First-principles data

SCAN predicts that HfTi<sub>2</sub>VO<sub>8</sub> (#21) (ε<sub>biax</sub> = +0.8% in the (100) plane) has a largest spin moment on one atom of 0.944 μB. HSE06 hybrid DFT gives Na<sub>3</sub>CrH<sub>6</sub> (#12) (-1.5% biaxial strain parallel to (001), zero out-of-plane strain) a largest spin moment on one atom of 2.980 μB, a median energy of the optical transitions of 7.885 eV, an energy relative to the unstrained cell of 1.472 meV/atom and a mean in-plane stress, positive in tension of -1.249 GPa.